compound; symmetry; case; theory; remark; result
gas-phase AlH(CH3)2···SiH2I2 adduct formed prior to ligand exchange to Al(CH3)2I and SiH3I; -; S = 0; ωB97M-V//ωB97X-D3(BJ); not checked against measurements; ΔH_298 with respect to the isolated reactants -30.3 kJ mol⁻¹
tetragonal (P42/nmc) HfO2 with Ba on 3.12% of the cation sites and compensating vacancies on 1.56% of the O sites; -; clamped to the polar phase's (111) plane at -2% biaxial strain, in its own lowest orientation, one quasi-random Hf31BaO63 cell; LDA; "not checked against measurements; the tetragonal cell is distorted, and is tetragonal only on average"; orientationally averaged ε∞ 5.16
V_O in amorphous Ga-Zn-O (Ga:Zn = 1:2 at. ratio); -; structure 6, 156 atoms per cell, EF = EC, μ = ½E(O2); r2SCAN; "a learned potential made the glass; not checked against measurements"; formation energy of the most favorable site in the +2 charge state 3.16 eV
solid Ir(C16H27)(C2H4)2 (C16H27 has SMILES Cc1c(C(C)C)c(C(C)C)[c-](C)c1C(C)C); -; molecular crystal, space group P21/c, 4 formula units per primitive cell, hypothetical packing copied from the Rh analogue; PBE0-D4//rev-vdW-DF2; the same calculation in rev-vdW-DF2 missed its lab check on differences between like compounds; "sublimation energy excluding zero-point and thermal contributions 97.3 kJ mol⁻¹; sublimation enthalpy at 298 K, estimated as the static lattice energy magnitude minus 2RT 92.4 kJ mol⁻¹; change in D4 dispersion energy on sublimation (static, gas minus crystal) 116.4 kJ mol⁻¹"
Rh_6 on clean β-Si3N4(0001); -; non-reacted adsorption configuration; rev-vdW-DF2; "the same calculation in r2SCAN+rVV10 missed its lab check; a larger cell may hold a lower, longer shape; rests on an intact structure that is metastable against reacting with the surface; the surface is metastable, as it has a lower form"; energy of the heaped or upright form less the flat-lying form 0.91 eV
the reactant complex of the gas-phase reaction HfCpCl3 + Si(NH2)4 → Hf(NHSi(NH2)3)CpCl2 + HCl; -; "singlet; second reactant: a molecular model of an amino group; surface modeled: silicon nitride"; PW6B95-D3(BJ)//ωB97X-D3(BJ); not checked against measurements; ΔH_298 with respect to the isolated reactants -133.2 kJ mol⁻¹
non-crystalline Al2O3 with 7.2 surface OH groups per square nanometer; -; acetic acid adsorbed, 1.11 nm² periodic slab model; rev-vdW-DF2//r2SCAN+rVV10; "not checked against measurements; includes a surface proton's move; one patch of a glass that a learned potential made; the slab has a lower form"; molecular E_ads, negative for exothermic adsorption -1.32 eV
atomic H adsorbed on bare Ti(0001); -; coverage 0.84 per nm²; r2SCAN+rVV10; "the slab's magnetism is unchecked; the slab's magnetism is probably much exaggerated"; "surface preparation energy (distortion to the adsorption geometry) 0.02 eV; interaction energy (E_int) of the distorted fragments, adsorbate and surface -3.56 eV; non-local van der Waals contribution to the adsorption energy -0.03 eV; ΔE_ZPE on adsorption 0.18 eV; maximum harmonic frequency of the adsorbate 993 cm⁻¹"
near-interface oxygen vacancy in a-SiO2/a-InGaZnO4; -; 2.2 Å into the amorphous InGaZnO4 from interface 1, total charge +2, reaction: H in the O vacancy + H on a nearby anion → the vacancy + H2; HSE06; "one path at one site in one model; not checked against measurements"; "forward activation energy 1.09 eV; activation energy for the reverse reaction, Ea,r 0.39 eV; EFS − EIS 0.71 eV"
gaseous TiH(NHMe)3; -; name: hydridotris(methylamido)titanium; ωB97X-D3(BJ); -; "q_Hirshfeld(Ti) 0.48 e; Hirshfeld charge of the lone H atom attached to the central Ti atom -0.18 e; Hirshfeld charge on each methylamido ligand -0.10 e"
silicon (001) (clean, 2x1 reconstruction); -; "band of the Si-Si stretch of SiH2 bonded to two Si (mixed with the motion of the slab's own bonds; the higher in wavenumber of 2 such; one mode per cell) at the reacting site after the step SiH2(g) → SiH2* (at the two atoms of one dimer (bare Si and bare Si)), slab model with a cell area of 2.4 nm²"; PBEsol; the product may have lower forms; harmonic frequency 502 cm⁻¹
gaseous SiMe3F; -; name: fluorotrimethylsilane; binary-encounter-Bethe (BEB) theory on Hartree-Fock orbitals with an ωB97M-V threshold; not checked against measurements; "electron-impact ionisation rate coefficient for Maxwellian electrons at kT = 2 eV 1.7e-16 m³/s; electron-impact ionisation rate coefficient for Maxwellian electrons at kT = 3 eV 1.7e-15 m³/s; electron-impact ionisation rate coefficient for Maxwellian electrons at kT = 5 eV 1.3e-14 m³/s; electron-impact ionisation rate coefficient for Maxwellian electrons at kT = 10 eV 7.6e-14 m³/s"
surface reaction NH* + O* → OH* + N* on the Ni(111) surface; -; -; harmonic transition-state theory on optB88-vdW//rev-vdW-DF2; the same calculation in rev-vdW-DF2 missed its lab check on barriers; "log10 of the forward rate coefficient in s⁻¹ per surface site at 200 °C, for unit coverages of the reactants -2.5; log10 of the forward rate coefficient in s⁻¹ per surface site at 300 °C, for unit coverages of the reactants 0.2; log10 of the forward rate coefficient in s⁻¹ per surface site at 400 °C, for unit coverages of the reactants 2.2; log10 of the site-normalized backward rate constant in s⁻¹ at unit coverages, 300 °C 4.3"
adsorbate-free Ir (111) facet; -; "B atom (in BCl2; bonded to 2 Cl, and to 2 Ir of the surface) of the adsorbed product of the step BCl3 → BCl2* + Cl*, adsorbed at a surface density of 0.98 × 10¹⁴ per cm²"; r2SCAN ΔSCF on r2SCAN+rVV10 geometries; "not checked against measurements; the product may have lower forms"; "B 1s chemical shift from boron bonded to 3 Cl in the free BCl3 molecule, vacuum-referenced by adding the adsorbate-free surface's work function -4.53 eV; B 1s BE shift due to initial-state effects, relative to B with bonds to 3 Cl in BCl3 vapor, with the adsorbate-free surface's WF added -1.03 eV; screening contribution ΔE_scr to the B 1s XPS shift from B with 3 Cl nearest neighbours in BCl3 vapour, after adding the surface's pre-adsorption work function -3.50 eV"
O vacancy near the interface of m-HfO2(001) on a-SiO2; -; defect depth 0.7 Å from interface 1, host m-HfO2; HISS; "one site in one model; the same calculation in HSE06 missed its lab check"; "Et − EV (+2/+1, m-HfO2) 4.47 eV; Et − EV (+1/0, m-HfO2) 5.15 eV"
elementary step BCl3* + * → BCl2* + Cl* on Mo(111); -; -; RPBE//rev-vdW-DF2; -; "Ea from the adsorbed reactant 0.03 eV; transition-state energy relative to the gas-phase reactant -1.50 eV"
gas-phase dissociative ionization e⁻ + SiF4(thf) → SiF3(thf)⁺ + F + 2 e⁻; -; thf: tetrahydrofuran; ωB97M-V//ωB97X-D3(BJ); not checked against measurements; thermodynamic threshold (T = 0 K) 11.79 eV
the reaction SiBrCl* → SiCl* + Br* on Si-terminated hexagonal MoSi2(10-11); -; -; optB88-vdW//rev-vdW-DF2; "not checked against measurements; the surface itself rearranges"; reaction energy at infinite separation of the adsorbed species -0.43 eV
amorphous In2O3 (a-In2O3); -; "In atom (bonded to 5 O; 3.54 Å from the defect) at interstitial H (charge -1; as a hydroxyl; nearest metals In at 2.6 Å, In at 2.7 Å, In at 2.7 Å, In at 3.2 Å and In at 3.2 Å)"; HSE06 on r2SCAN geometries; "such values missed their lab check, which had only other elements; a learned potential made the glass; it may ionize in a larger cell; metals trap two of the electrons, and in HSE06 such forms are almost never as stable as charge +1; includes a lasting rearrangement of the glass"; C_Q(¹¹⁵In) 323 MHz
gas-phase dissociation NMe3⁺ → CH2NMe2 + H⁺; -; parent molecule: trimethylamine; ωB97M-V//ωB97X-D3(BJ); not checked against measurements; energy change on dissociation at 0 K 9.59 eV
4H-SiC; -; Cu incorporated on the Si sublattice (Cu_Si), 4H polytype, charge 0, spin 3/2, on the hexagonal site of Si, about C3v symmetry, nucleus: Si with 4 C at 1.86 to 1.89 Å, 3.09 Å from the atom with the most spin, mean of 6 alike; HSE06; the isotropic part lacks core polarization; "²⁹Si principal hyperfine coupling constant (smallest in magnitude) 4.16 MHz; ²⁹Si principal hyperfine coupling constant (intermediate in magnitude) 5.65 MHz; silicon-29 hyperfine interaction along the principal axis of strongest coupling 5.75 MHz"
amorphous InGaZnO4 (a-InGaZnO4); -; "In atom (neighbours O at 2.12, 2.13, 2.18 and 2.24 Å; nearest metal Ga at 2.79 Å; 1.79 Å from the defect) with the most spin in its sphere at an O vacancy holding one H (charge 0; as H on metal; the missing O was bonded to 1 In, 1 Ga and 1 Zn; nearest metals Ga at 1.6 Å, In at 1.8 Å, Ga at 2.6 Å, Ga at 3.5 Å and Ga at 3.6 Å)"; HSE06 on r2SCAN geometries; "not checked against measurements; a learned potential made the glass; the structure isn't a minimum in HSE06; this method's Ga and In couplings were 30 to 70% too small in two measured radicals; the isotropic part lacks core polarization; this form is never the stable one in HSE06"; "isotropic part of the ¹¹⁵In hyperfine tensor 2261 MHz; smallest-magnitude eigenvalue of the In-115 hyperfine matrix 2170 MHz; A_mid(¹¹⁵In) (hyperfine principal value of intermediate magnitude) 2176 MHz; ¹¹⁵In A-tensor principal value (largest by absolute value) 2437 MHz"
initially bare Ru(0001), after adsorbing 5.3 F per nm²; -; reaction F(g) → F(surface), 0.76 nm² cell; rev-vdW-DF2//r2SCAN+rVV10; r2SCAN+rVV10 missed its lab check; mean energy of reaction for building up this coverage from zero -4.25 eV
isolated system of one neutral fluorine atom and one neutral ruthenium atom; -; spin treatment: unrestricted, state: lowest found; scalar-relativistic r2SCAN; -; "spin-squared expectation value ⟨S²⟩ at 0.2 Å 3.75; spin-squared expectation value ⟨S²⟩ at 0.25 Å 3.75; spin-squared expectation value ⟨S²⟩ at 0.3 Å 3.75; spin-squared expectation value ⟨S²⟩ at 0.35 Å 3.76; spin-squared expectation value ⟨S²⟩ at 0.4 Å 3.76; spin-squared expectation value ⟨S²⟩ at 0.45 Å 3.76"
adsorbate-free Si(001)-(2×1) with one P atom immediately below the reaction site; -; reaction PH3(g) → PH2* + H* (dissociative adsorption) at the two atoms of one dimer (bare Si and bare Si), 2.36 nm² simulation cell; HSE06-D3(BJ)//r2SCAN+rVV10; "not checked against measurements; its electronic state is in doubt"; reaction energy ΔE, separated reactants → product -2.54 eV
the gas-phase dissociative ionization e⁻ + Hf(NMe2)3(OH) → Hf(NMe2)3 + OH⁺ + 2 e⁻; -; -; ωB97M-V//ωB97X-D3(BJ); not checked against measurements; thermodynamic threshold (T = 0 K) 18.82 eV
bare Ru(0001) vs. a-HfO2 (6.7 OH/nm²); -; "initial uptake of HfCl4 after the inhibitor diethyl sulfide (100 Pa; a full layer wherever it stays), precursor pressure of 10 Pa"; transition-state theory on rev-vdW-DF2//r2SCAN+rVV10 (no better than guessing on published processes); "this method missed its lab check on sticking probabilities; first steps on ideal surfaces, not a film's selectivity; one patch of a glass that a learned potential made; the limits are for a further step that takes 1 s or no time; this approach missed its lab check on selectivity; uptake on HfO2 may be too high; uptake on Ru(0001) is rough"; "lower bound on the base-10 logarithm of the uptake rate on Ru(0001) relative to HfO2 at 150 °C -10.1; lower bound on the base-10 logarithm of the uptake rate on Ru(0001) relative to HfO2 at 250 °C -11.4; lower bound on the base-10 logarithm of the uptake rate on Ru(0001) relative to HfO2 at 350 °C -12.3; upper bound of log_10(r_Ru(0001)/r_HfO2), r = uptake rate, at 150 °C 0.0; upper bound of log_10(r_Ru(0001)/r_HfO2), r = uptake rate, at 250 °C -0.1; upper bound of log_10(r_Ru(0001)/r_HfO2), r = uptake rate, at 350 °C -0.4"
B3 AlSb; -; Te incorporated on the Sb sublattice (Te_Sb), 1×10²⁰ cm⁻³ of defects in the +1 charge state, neglecting phonon-carrier scattering; PBEsol (partly with r2SCAN force constants) + T-matrix and Boltzmann transport; "the same calculation in r2SCAN missed its lab check on dopants that give free carriers; the defect's scattering is probably a little low"; "lattice contribution to the thermal conductivity at 200 K 60.6 W/(m K); lattice contribution to the thermal conductivity at 400 K 26.5 W/(m K); lattice contribution to the thermal conductivity at 600 K 16.1 W/(m K)"
dissociation of an isolated FeBr2(CO) molecule into FeBr(CO) and Br⁻ upon capture of a free electron; -; -; CCSD(T)//ωB97X-D3(BJ); not checked against measurements; thermodynamic threshold (T = 0 K) -0.26 eV
RuSi (ruthenium silicide); No. 221; V_Ru–O complex, O with 2 Si and 1 Ru neighbors, including Ru vacancy formation, chemical potentials from gaseous O2 for O and the pure element for Ru; RPBE on rescaled r2SCAN geometries; not checked against measurements; "solution energy without ZPE correction 1.46 eV; ZPE-corrected solution energy (ZPE from r2SCAN) 1.50 eV"
dried a-SiO2 substrate with strained Si exposed at the surface and free OH at 1.4 groups/nm²; -; "reaction C4H9S* → C4H8 + SH* at a full inhibitor layer of butanethiol (bound by BuSH → C4H9S* + H*; 0.7 per nm²), 1.45 nm² periodic slab model"; transition-state theory on r2SCAN+rVV10; "this method missed its lab check on layers' densities and losses; one patch of a glass that a learned potential made; the slab has a lower form"; "Arrhenius parameter Ea for the forward rate constant at 250 °C 2.35 eV; decadic logarithm of the prefactor k0 (in s⁻¹) for the forward step at 250 °C 14.4; log10 k_fwd (k_fwd in s⁻¹) at 250 °C -8.2; log10(k_−1/s⁻¹) for the reverse step at 250 °C -2.4"
amorphous In-Ga oxide (In:Ga = 3:1); -; "O atom (bonded to 3 In and 1 Ga; 3.17 Å from the defect) at interstitial H (charge +1; as a hydroxyl; nearest metals In at 2.7 Å, In at 2.8 Å, In at 2.8 Å, In at 3.0 Å and In at 3.0 Å)"; LAK on r2SCAN geometries; "such values missed their lab check; a learned potential made the glass; includes a lasting rearrangement of the glass"; oxygen-17 quadrupolar coupling C_Q 2.73 MHz